At the DFT-PBEsol level, the Σ17(410)[001] symmetric tilt grain boundary of fcc iridium (remark: the same calculation in r2SCAN missed its lab check) shows a γGB of 2.175 J/m^2.
At the HSE06//r2SCAN+rVV10 level, the reaction HBr(g) → HBr(surface, split or whole) on HBr-adsorbed AlN(10-10) (surface density 2.2 HBr nm⁻², no preadsorbed species) (0.93 nm² cell) (remark: not checked against measurements) shows an avg. reaction energy, zero to current coverage of -3.47 eV and a mean energy change of the reaction on going from 1.1 nm⁻² to this coverage of -3.66 eV.